Simulation summary

Task: estimate the rev-vdW-DF2 result for the reaction MoCp(CO)2(NO)* + H* → Mo(CO)2(NO)* + CpH* on Mo(110) precovered with 4.6 H per nm² (1.75 nm² cell) (remark: this method missed its lab check on clean surfaces' barriers; the barrier may be too high, as the path starts above the reactants' lowest state; the path may rise further; only an estimate, as no saddle converged; further bonds break past the saddle).
Answer: ΔE‡ from the separately adsorbed reactants 3.51 eV

Task: estimate the optB88-vdW//rev-vdW-DF2 result for conversion of surface-bound cyclo[C(CC)CHCHC(CH)CHCH] to cyclo[C(C)CHCHC(CC)CHCH] by O adatoms, with OH* as co-product, on Ru(0001) (remark: the same calculation in rev-vdW-DF2 missed its lab check).
Answer: ΔE‡ from the separately adsorbed reactants 1.57 eV